First-principles data

* ZnHgCuAgBr₆ (C2): HSE06 hybrid DFT strength of the strongest infrared line in HSE06 89 km/mol per formula unit, strength per volume of all the infrared lines in HSE06 2.33 km/mol per Å³, share of the strongest infrared line in the strength of all, in HSE06 12 %